Calculated properties

Crystal & Method & Remark & Result \\
\hline
I-42d CdSnP2(110) on P-4m2 AlGaAs2(100) [zincblende (110)] & HSE06 & not checked against measurements & band offset VBM(CdSnP$_2$) − VBM(AlGaAs$_2$) -0.09 eV; band offset CBM(CdSnP$_2$) − CBM(AlGaAs$_2$) -0.65 eV \\
Ga$_2$AsP(100) [P$\bar{4}$m2] [zincblende (110)]/AlGaAs$_2$(100) [P$\bar{4}$m2] [zincblende (110)] heterointerface & r2SCAN+rVV10 with HSE06 band edges & not checked against measurements & band offset VBM(Ga$_2$AsP) − VBM(AlGaAs$_2$) 0.08 eV; band offset CBM(Ga$_2$AsP) − CBM(AlGaAs$_2$) 0.08 eV \\
CoF$_2$(101) [P4$_2$/mnm]/MoS$_2$(0001) [R3m] heterointerface & r2SCAN+rVV10 with HSE06 band edges & - & band offset VBM(CoF$_2$) − VBM(MoS$_2$) -1.47 eV; band offset CBM(CoF$_2$) − CBM(MoS$_2$) 2.09 eV \\
MgSc$_2$S$_4$(110) [Fd$\bar{3}$m]/LaAlO$_3$(11$\bar{2}$0) [R$\bar{3}$c] heterointerface & r2SCAN+rVV10 with HSE06 band edges & - & band offset VBM(MgSc$_2$S$_4$) − VBM(LaAlO$_3$) 1.70 eV; band offset CBM(MgSc$_2$S$_4$) − CBM(LaAlO$_3$) -0.94 eV \\
GeS(100) [Pnma]/NbRuSb(110) [F$\bar{4}$3m] heterointerface & r2SCAN+rVV10 with HSE06 band edges & - & band offset VBM(GeS) − VBM(NbRuSb) -0.55 eV; band offset CBM(GeS) − CBM(NbRuSb) 0.15 eV \\
InN(10$\bar{1}$0) [P6$_3$mc]/BiOBr(001) [P4/nmm] heterointerface & r2SCAN+rVV10 with HSE06 band edges & - & band offset VBM(InN) − VBM(BiOBr) 2.44 eV \\
CrN(100) [Fm$\bar{3}$m]/SrCN$_2$(01$\bar{1}$2) [R$\bar{3}$m] heterointerface & r2SCAN+rVV10 with HSE06 band edges & - & band offset VBM(CrN) − VBM(SrCN$_2$) 1.39 eV; band offset CBM(CrN) − CBM(SrCN$_2$) -1.40 eV \\
PbTiO$_3$(100) [P4mm]/BaWO$_4$(001) [I4$_1$/a] heterointerface & r2SCAN+rVV10 with HSE06 band edges & - & band offset VBM(PbTiO$_3$) − VBM(BaWO$_4$) 2.43 eV; band offset CBM(PbTiO$_3$) − CBM(BaWO$_4$) -0.93 eV \\
Lu$_2$Sn$_2$O$_7$(110) [Fd$\bar{3}$m]/Cu$_2$GeS$_3$(010) [Cc] heterointerface & r2SCAN+rVV10 with HSE06 band edges & - & band offset VBM(Lu$_2$Sn$_2$O$_7$) − VBM(Cu$_2$GeS$_3$) -2.06 eV; band offset CBM(Lu$_2$Sn$_2$O$_7$) − CBM(Cu$_2$GeS$_3$) 1.16 eV \\
InS(010) [Pnnm]/La$_2$O$_3$(0001) [P$\bar{3}$m1] heterointerface & r2SCAN+rVV10 with HSE06 band edges & - & band offset VBM(InS) − VBM(La$_2$O$_3$) 0.92 eV; band offset CBM(InS) − CBM(La$_2$O$_3$) -2.46 eV \\
AgInS$_2$(101) [I$\bar{4}$2d]/AgGaSe$_2$(101) [I$\bar{4}$2d] heterointerface & r2SCAN+rVV10 & not checked against measurements & band offset VBM(AgInS$_2$) − VBM(AgGaSe$_2$) -0.25 eV; band offset CBM(AgInS$_2$) − CBM(AgGaSe$_2$) -0.28 eV \\
Bi$_2$O$_2$Se(103) [I4/mmm]/SrTiO$_3$(110) [Pm$\bar{3}$m] heterointerface & r2SCAN+rVV10 with HSE06 band edges & - & band offset VBM(Bi$_2$O$_2$Se) − VBM(SrTiO$_3$) 1.68 eV \\
MgTe$_2$(100) [Pa$\bar{3}$]/PbSe(100) [Fm$\bar{3}$m] heterointerface & r2SCAN+rVV10 with HSE06 band edges & - & band offset VBM(MgTe$_2$) − VBM(PbSe) -0.81 eV \\
ZnWO$_4$(010) [P2/c]/ZnCN$_2$(110) [I$\bar{4}$2d] heterointerface & r2SCAN+rVV10 with HSE06 band edges & - & band offset VBM(ZnWO$_4$) − VBM(ZnCN$_2$) -1.44 eV; band offset CBM(ZnWO$_4$) − CBM(ZnCN$_2$) -2.02 eV \\
La$_2$O$_2$S(01$\bar{1}$1) [P$\bar{3}$m1]/Sr$_2$Si(001) [Pnma] heterointerface & r2SCAN+rVV10 with HSE06 band edges & - & band offset VBM(La$_2$O$_2$S) − VBM(Sr$_2$Si) -2.81 eV; band offset CBM(La$_2$O$_2$S) − CBM(Sr$_2$Si) 0.48 eV \\
AgInS$_2$(101) [I$\bar{4}$2d]/AgInSe$_2$(101) [I$\bar{4}$2d] heterointerface & r2SCAN+rVV10 with dielectric-dependent hybrid r2SCAN band edges & not checked against measurements & band offset VBM(AgInS$_2$) − VBM(AgInSe$_2$) -0.43 eV; band offset CBM(AgInS$_2$) − CBM(AgInSe$_2$) 0.28 eV \\